Simulation summary

Within PBEsol, half-Heusler PtSbSc ((110)-plane biaxial strain: -2%) is found to have an energy relative to the unstrained structure of 12.74 meV per atom and an average in-plane stress (σxx + σyy)/2 (tensile > 0) of -5.008 GPa.

Al₄AsIn₂PSb₄ in Cm was studied in LAK (remark: doubtful: it includes the strain energy of another functional's geometry), where its energy relative to the composition-weighted average of InAl₂PSb₂ and InAl₂AsSb₂ in their P3m1 forms equals -0.294 meV per atom.

Within TASK, C₃Si₂Zr in P3m1 (remark: doubtful) is found to have an effective mass of electrons of 0.63 mₑ.

Within vdW-DF-cx, MgO₄Y₂ in Cmcm (remark: doubtful: it includes the strain energy of another functional's geometry) is found to have an E_form of -3.35 eV atom⁻¹.